1. a-InGaZnO4 obtained at a quenching rate of 3 K ps⁻¹, O atom (of a hydroxyl; neighbours Zn at 1.97 Å (which has 4 O), In at 2.12 Å (6 O); H at 0.971 Å; 0.97 Å from the defect) at interstitial H (charge +1; as a hydroxyl; nearest metals Zn at 2.4 Å, In at 2.7 Å, Zn at 2.9 Å, Ga at 3.0 Å and Zn at 3.0 Å), broadening of 1 eV, energy axis shifted so the ZnO peak matches experiment: r2SCAN with a full core hole (remark: not checked against measurements; a learned potential made the glass; includes a lasting rearrangement of the glass) O K-edge XANES peak height (absolute cross section, peak 1 of 3) 1.07 Mb, X-ray absorption cross-section σ at the 2nd of 3 O K-edge peaks 1.08 Mb, O K-edge XANES intensity at the top of peak 3 of 3 (as a cross section) 0.45 Mb